Computed values

gaseous Ir(Me-amd)(C2H4), name: (N,N'-dimethylacetamidinato)(ethylene)iridium | binary-encounter-Bethe (BEB) theory on G0W0 levels//ωB97X-D3(BJ) (remark: not checked against measurements) | peak total electron-impact ionization cross section: 31.9 Å² | electron energy at the peak of the ionization cross section: 69 eV
HfO2, hafnium recoil atom, monoclinic baddeleyite, a < b < c, β = 99°, 7-fold coordinated by O, 192-atom cell at 0 K, recoil about 3° off [001] and 31° from the nearest bond direction, path passing 1.1 Å from the O atom 1.8 Å ahead | r2SCAN molecular dynamics (remark: not checked against measurements) | energy stored in the relaxed damage (after a recoil of 39.1 eV): 9.94 eV | energy stored in the relaxed damage (after a recoil of 42.8 eV): 11.50 eV
MgO (space group Fm-3m), Mn on Mg's site, charge +1, spin 2, about D4h symmetry, nucleus: Mg with 6 O at 2.07 to 2.12 Å, 2.99 Å from the atom with the most spin, mean of 4 alike | PBEsol on HSE06 geometries | quadrupole coupling eQVzz/h of ²⁵Mg: 1.06 MHz | net spin on the atom (in its Voronoi cell): 0.003 electrons
(0001) face of beta-Si3N4 bearing 6.0 fluorine atoms and 6.0 NH per square nanometer, reaction Si* + F* + CH3COOH(g) → Si(CH3COO)* + HF(g) at a top Si atom (originally bonded to 3 N and 1 F), cell area 1.50 nm² | r2SCAN+rVV10 (remark: not checked against measurements) | reaction energy of the ligand's uptake: 0.54 eV
amorphous gallium zinc oxide with an atomic Ga:Zn ratio of 1:5, Zn atom (bonded to 4 O; 3.31 Å from the defect) at an O vacancy holding one H (charge -1; as H on metal; the missing O was bonded to 1 Ga and 3 Zn; nearest metals Ga at 1.7 Å, Zn at 1.8 Å, Zn at 2.3 Å, Zn at 2.6 Å and Zn at 3.1 Å) | r²SCAN (remark: not checked against measurements; a learned potential made the glass; it may ionize in a larger cell; metals trap two of the electrons, and in HSE06 such forms are almost never as stable as charge +1; without the cell's charged background, about 0.2 eV higher per unit of positive charge; with the core hole its sign may differ) | initial-state Zn 1s binding-energy shift (relative to its element's mean in the defect-free film): 0.27 eV | initial-state Zn 1s binding-energy shift (relative to the same atom without the defect): -0.04 eV
aqueous cleavage of the Si-Sb bond of SiH2(OH)-SbH2 (a cluster model of antimony-doped silicon) by F⁻ with NH4⁺, associative mechanism, 3 additional explicit waters, preformed etchant complex at 1 mol/L | ωB97M-V/SMD//B3LYP-D4 (remark: this method missed its lab check; the vibrations don't confirm a saddle) | gas-phase electronic part of the Gibbs energy barrier at 25 °C: -36.4 kJ/mol | continuum solvation part of the Gibbs energy barrier at 25 °C: 16.9 kJ/mol | zero-point part of the Gibbs energy barrier at 25 °C: 7.3 kJ/mol | thermal enthalpy part of the Gibbs energy barrier at 25 °C: 0.0 kJ/mol | entropic (-TΔS) part of the Gibbs energy barrier at 25 °C: 52.5 kJ/mol
O vacancy with added 2 F near the interface of SiO2 on Si0.75Ge0.25(001) strained to Si, 5.6 Å deep in a-SiO2, measured from interface 1 | HSE (remark: one site in one model; its depth differs with its charge; not checked against measurements) | passivation reaction energy (negative if exothermic) exchanging atoms with F2 molecules (Fermi level at mid-gap of Si0.75Ge0.25): -9.51 eV | passivation reaction energy (negative if exothermic) from 2 HF, releasing H2 (Fermi level at mid-gap of Si0.75Ge0.25): -3.70 eV
(110) surface of CuCl, reaction Cu* + TMEDA(g) → Cu(TMEDA)* (TMEDA = tetramethylethylenediamine) at a top Cu atom (originally bonded to 3 Cl), cell area 1.60 nm² | HSE06-D3(BJ)//r2SCAN+rVV10 (remark: not checked against measurements; the whole slab distorted, so it may not be the real surface) | reaction energy of the ligand's uptake: -1.09 eV
α-quartz SiO2 (space group P3221), defect pair of Hf at the Si position and the F interstitial, total magnetization (μB): 0 for q = +1, 1 for q = 0, metastable minimum for q = 0 | HSE (remark: it has rearranged away from the named sites; the same atoms are lower as another defect) | transition level above valence band (+1/0): 0.87 eV | transition level below conduction band (+1/0): 6.95 eV
thermal atomic layer deposition of Cu on Cu(111) using [CuCl]3 and SiH4, doses: 10 Pa for 2 s then 100 Pa for 10 s, with 5 s purges | a mean-field microkinetic model on rev-vdW-DF2 (worse than guessing on published processes) (remark: this model missed its lab check; growth may be false or begin too cold, as the functionals may put it too far downhill; some by-products' volatility is assumed; self-limited growth, with solid Cu15Si4 favoured) | net Cu growth per cycle (100 °C): 3.1 atoms/nm²
antipolar orthorhombic Pbca Hf0.25Zr0.75O2 with a barium cation fraction of 6.25% and a compensating oxygen-vacancy concentration of 3.12% of O sites, fully relaxed Zr23Hf7Ba2O62 supercell, one special quasi-random structure | r2SCAN+rVV10 (remark: not checked against measurements) | shortest edge of the pseudocubic cell: 5.019 Å | middle edge of the pseudocubic cell: 5.140 Å | longest edge of the pseudocubic cell: 5.296 Å
gas-phase oxidative addition of H2O to Ir(CH2CHCH2)(CO)2 to form IrH(CH2CHCH2)(OH)(CO)2 | PBE0-D3(BJ)//ωB97X-D3(BJ) (remark: the same calculation in ωB97M-V missed its lab check on activation energies) | activation enthalpy at 298 K (from separated reactants, singlet path): 139.9 kJ/mol
regular O atom (as a self-trapping site) near the interface of SiO2 on the polar faces of 4H-SiC (model 3), depth 1.1 Å in a-SiO2 from interface 1, on Si-face 4H-SiC (0001), site with 2 Si bonds | HSE (remark: one site in one model; shallow levels aren't counted) | stable charge across the gap of 4H-SiC: 0.00 e
splitting of surface-bound CHCHNH2 into surface-bound CHCHNH and one hydrogen adatom on the nickel/silicon-terminated (010) face of NiSi (b the shortest axis, c the longest) | harmonic transition-state theory on RPBE//rev-vdW-DF2 | log10 of the forward rate constant in s⁻¹ (200 °C): 9.6 | log10 of the forward rate constant in s⁻¹ (300 °C): 10.4 | log10 of the forward rate constant in s⁻¹ (400 °C): 10.9 | log10 of the backward rate constant in s⁻¹ (300 °C, per site at unit coverages): 3.9
Al2O3 on As-terminated In0.5Ga0.5As(001), added S atom (bonded to 1 Ga at 2.28 Å and 1 In at 2.46 Å with an angle of 110°; 1.0 Å into the In0.5Ga0.5As from the interface) at an As dangling bond (backed by one As, one Ga and one In) with S in place of the As (charge -2; 1.0 Å into the In0.5Ga0.5As from the interface) in a stack | PBEsol ΔSCF on HSE06 geometries (remark: atoms' shifts narrowly missed their lab check; one small model of the interface; the alloy is an ordered stand-in; includes a wider rearrangement of the stack) | core-level S 2p3/2 binding energy (from the valence band maximum of In0.5Ga0.5As, calibrated to one measured line): 160.57 eV
solid Os(C7H10)(C6H6) (C7H10 has SMILES CC1=CCCC=C1), molecular crystal in P212121, 4 formula units in the primitive cell, hypothetical structure modelled on the Ru analogue | r2SCAN-D4//rev-vdW-DF2 (remark: the same calculation in rev-vdW-DF2 missed its lab check on differences between like compounds; melting and decomposition are ignored; this method overstates metal-organics' vapor pressures, on average over tenfold) | log10 of the vapor pressure in Pa (25 °C): 0.6 | log10 of the vapor pressure in Pa (50 °C): 1.8 | log10 of the vapor pressure in Pa (100 °C): 3.7 | log10 of the vapor pressure in Pa (150 °C): 5.1 | sublimation temperature at a vapor pressure of 1 Torr: 331 K
reaction Hf(NH)Br2* + H* → Hf(NH)Br* + HBr* on the Hf/N-terminated HfN(100) surface | harmonic transition-state theory on optB88-vdW//rev-vdW-DF2 (remark: the same calculation in rev-vdW-DF2 missed its lab check on barriers; freeing the products takes more than this barrier; the path's real top is probably higher; only an estimate, as no saddle converged; a reactant or product has no intact minimum) | log10 of the forward rate constant in s⁻¹ (200 °C, per site at unit coverages): -15.7 | log10 of the forward rate constant in s⁻¹ (300 °C, per site at unit coverages): -10.5 | log10 of the forward rate constant in s⁻¹ (400 °C, per site at unit coverages): -6.8
Mg atom inserted into amorphous SiOCN containing 11% H, ε_F = E_g/2, referenced to the VBM | DD-PBE0 on r2SCAN geometries (remark: not checked against measurements; the glass is a bond-switching model; no lower charge was tried) | most stable charge state: 0.00 e
amorphous In-Ga-Zn oxide (In:Ga:Zn = 1:1:2), O atom (bonded to 2 In and 2 Zn; 2.58 Å from the defect) at an O vacancy with one H 4.8 Å away (charge -1; as H on metal; the missing O was bonded to 1 In and 2 Zn; the metals nearest to the vacant site are In at 1.4 Å, Zn at 2.0 Å, Zn at 2.5 Å, Zn at 3.1 Å and Zn at 3.3 Å) | HSE06 on r2SCAN geometries (remark: such values missed their lab check; a learned potential made the glass; metals trap two of the electrons, and in HSE06 such forms are almost never as stable as charge +1) | quadrupole coupling C_Q of ¹⁷O: 2.19 MHz
a single Co adatom at a B step (with a triangular microfacet) of Ag(111) | transition-state theory on RPBE with r2SCAN+rVV10's prefactor (remark: the same calculation in r2SCAN+rVV10 missed its lab check on barriers) | rate per path of descending the step by a hop (25 °C): 780000 s⁻¹ | rate per path of descending the step by a hop (100 °C): 1.6e+07 s⁻¹ | rate per path of descending the step by a hop (250 °C): 4.9e+08 s⁻¹ | rate per path of descending the step by a hop (400 °C): 3.3e+09 s⁻¹
Ti5Si3 (space group P63/mcm), vacancy-assisted Rh migration, substitutional on the Ti site, paired with V_Ti | optB86b-vdW on r2SCAN geometries (remark: not checked against measurements; activation energies built on it missed their lab check) | migration barrier (along [001]): 2.75 eV | upper bound on the migration barrier (in all three dimensions): 3.33 eV | top of the highest hop in which the guest moves (above the lowest guest-vacancy pair): 2.75 eV
gaseous CuO2, name: copper dioxide | G0W0@ωB97X-D3(BJ)//ωB97X-D3(BJ) (remark: not checked against measurements; a ground state's spin is unsure) | binding energy of occupied level 7 (counted from the highest, with levels of like energy grouped): 12.9 eV | binding energy of occupied level 8 (counted from the highest, with levels of like energy grouped): 13.4 eV | binding energy of occupied level 9 (counted from the highest, with levels of like energy grouped): 13.5 eV | binding energy of occupied level 10 (counted from the highest, with levels of like energy grouped): 13.6 eV | binding energy of occupied level 11 (counted from the highest, with levels of like energy grouped): 14.2 eV | binding energy of occupied level 12 (counted from the highest, with levels of like energy grouped): 14.9 eV
amorphous phase of In-Ga-Zn-O with 2:1:3 cation stoichiometry, O atom (bonded to 1 In, 1 Ga and 1 Zn; 3.04 Å from the defect) at an O vacancy holding two H (charge +2; as one H on metal and a hydroxyl; the missing O was bonded to 1 Ga and 3 Zn; nearest metals Zn at 1.9 Å, Zn at 2.0 Å, Zn at 2.3 Å, Ga at 3.1 Å and Zn at 3.4 Å) | r²SCAN (remark: such values missed their lab check; a learned potential made the glass) | quadrupole coupling C_Q of ¹⁷O: 5.60 MHz | field-gradient asymmetry η: 0.20
bare tetragonal SrTiO3(001), SrO-ended, ordered monolayer of the thiol C4H10S (R-SH → RS* + H*, R = butyl, H* on a surface anion), molecules packed at 4.95 per nm², 3 to a cell | BEEF-vdW on rev-vdW-DF2 geometries (remark: not checked against measurements; protons moved, so the layer isn't quite the equation's product) | reaction energy per molecule (from the uncoated surface and the gas, negative if favourable): -1.20 eV